Calculated properties

a Pca2_1 HfO2 (110) slab in vacuum (10 cation layers) (polar c axis, bare surfaces) was studied in PBEsol on r2SCAN+rVV10 geometries (remark: not checked against measurements), where its γ_surf (mean of both faces) equals 1.7 J/m2, its ΔE_tot w.r.t. the bulk P21/c phase equals 443.7 meV per cation, its energy of the uncleaved crystal above the bulk monoclinic phase (space group P21/c) equals 60.0 meV per cation and its absolute electrostatic potential energy difference between the vacuum regions on either side of the slab equals 0.01 eV.
Within LDA on r2SCAN+rVV10 geometries, a free-standing (110) film of 8 cation layers cut from polar orthorhombic (Pca21) ZrO2 (polar axis c, with 3 × (O replaced by 2 F) on each face per 37 Å² cell) (remark: not checked against measurements; it may have no barrier to the lower form; only metastable) is found to have a γ_surf (mean of both faces, relative to the crystal and free HF and H2O at 0 K) of -0.9 J/m2, a relative energy (references: monoclinic P21/c bulk, free HF and free H2O, 0 K) of -221.5 meV per cation, a reaction energy ΔEr of the pristine film with HF, releasing H2O, per O replaced by 2 F (negative if favourable) of -2.030 eV and an absolute electrostatic potential energy difference between the vacuum regions on either side of the slab of 0.12 eV.
Within one-shot HSE06 on r2SCAN+rVV10 orbitals and geometries, a freestanding corundum-type Al2O3 (α phase, R-3c) nanosheet with (11-20) faces and a thickness of 2 cation layers (indices based on a 4.8 × 4.8 × 13.0 Å unit cell, bare surfaces) (remark: not checked against measurements; it may have no barrier to the lower form; only metastable) is found to have a γ_surf (mean of both faces) of 2.0 J/m2 and an energy relative to the bulk α (corundum, R-3c) phase of 1120.9 meV per cation.
a vacuum-separated Hf0.5Zr0.5O2 (112) slab containing 8 cation planes and constructed from the tetragonal structure (space group P42/nmc) (cations ordered in alternating Hf and Zr planes, 3 NH3 added to each face of the 37 Å² surface cell, Miller indices for a 3.6 × 3.6 × 5.2 Å cell) was studied in PBEsol on r2SCAN+rVV10 geometries (remark: not checked against measurements; it may have no barrier to the lower form; only metastable), where its γ_surf (mean of both faces, relative to the crystal and free NH3 at 0 K) equals 0.4 J/m2 and its E_rel w.r.t. monoclinic P21/c bulk and NH3(g) at 0 K equals 208.9 meV per cation.